Calculated properties

amorphous In-Zn-O with In:Zn = 2:1, O atom (bonded to 3 In and 1 Zn at 1.98 to 2.52 Å), non-defective cell, melt-quench realization 8 by r2SCAN meta-GGA (remark: such values missed their lab check; a learned potential made the glass) → electric quadrupole coupling constant C_Q of the O-17 nucleus -2.95 MHz, quadrupolar asymmetry 0.25
non-crystalline Ga2O3, O atom (bonded to 3 Ga; 3.34 Å from the defect) at interstitial H (charge -1; as a hydroxyl; nearest metals Ga at 2.5 Å, Ga at 2.6 Å, Ga at 3.1 Å, Ga at 3.1 Å and Ga at 3.2 Å) by HSE06 on r2SCAN geometries (remark: such values missed their lab check; a learned potential made the glass; metals trap two of the electrons; includes a lasting rearrangement of the glass) → electric quadrupole coupling constant C_Q of the O-17 nucleus 6.62 MHz
amorphous Ga-Zn-O with Ga:Zn = 2:1, O atom (bonded to 3 Ga and 1 Zn at 1.90 to 2.05 Å), non-defective cell, melt-quench realization 4 by r2SCAN meta-GGA (remark: such values missed their lab check; a learned potential made the glass) → electric quadrupole coupling constant C_Q of the O-17 nucleus 1.99 MHz, quadrupolar asymmetry 0.70
amorphous Ga-Zn-O with Ga:Zn = 1:5, O atom (bonded to 4 Zn; 3.37 Å from the defect) at an O vacancy (charge +2; the missing O was bonded to 4 Zn; nearest metals Zn at 2.3 Å, Zn at 2.4 Å, Zn at 2.6 Å, Zn at 3.3 Å and Zn at 3.4 Å) by LAK on r2SCAN geometries (remark: such values missed their lab check; a learned potential made the glass; the sign means little, as η is near 1) → electric quadrupole coupling constant C_Q of the O-17 nucleus -3.21 MHz
a-In–Ga–Zn–O with cation ratio In:Ga:Zn = 1:4:1, O atom (bonded to 2 In and 2 Ga; to 1 In and 2 Ga without the defect; 3.45 Å from the defect) at an O vacancy (charge +2; the missing O was bonded to 1 In and 2 Ga; nearest metals Ga at 2.6 Å, In at 2.6 Å, Ga at 2.8 Å, Ga at 3.0 Å and Ga at 3.2 Å) by LAK on r2SCAN geometries (remark: such values missed their lab check; a learned potential made the glass) → electric quadrupole coupling constant C_Q of the O-17 nucleus -2.25 MHz
a-In–Ga–Zn–O with cation ratio In:Ga:Zn = 1:2:1, O atom (bonded to 2 In and 1 Ga; to 3 In without the defect; 2.54 Å from the defect) at an O vacancy holding one H (charge -1; as H on metal; the missing O was bonded to 1 In and 2 Ga; nearest metals Ga at 1.9 Å, Ga at 1.9 Å, Zn at 3.0 Å, Ga at 3.1 Å and Ga at 3.2 Å) by r2SCAN meta-GGA (remark: such values missed their lab check; a learned potential made the glass; it may ionize in a larger cell; metals trap two of the electrons, and in HSE06 such forms are almost never as stable as charge +1; includes a lasting rearrangement of the glass) → electric quadrupole coupling constant C_Q of the O-17 nucleus -5.89 MHz, quadrupolar asymmetry 0.83
amorphous Ga-Zn-O with Ga:Zn = 1:2, O atom (bonded to 2 Ga and 1 Zn at 1.86 to 1.94 Å), non-defective cell, melt-quench realization 6 by r2SCAN meta-GGA (remark: such values missed their lab check; a learned potential made the glass) → electric quadrupole coupling constant C_Q of the O-17 nucleus 4.96 MHz, quadrupolar asymmetry 0.41
amorphous In-Zn-O with In:Zn = 1:2, O atom (bonded to 3 In and 1 Zn; 3.29 Å from the defect) at an O vacancy holding one H (charge +1; as H on metal; the missing O was bonded to 1 In and 3 Zn; nearest metals Zn at 1.7 Å, In at 1.9 Å, Zn at 2.2 Å, Zn at 2.7 Å and In at 3.3 Å) by LAK on r2SCAN geometries (remark: such values missed their lab check; a learned potential made the glass) → electric quadrupole coupling constant C_Q of the O-17 nucleus -2.48 MHz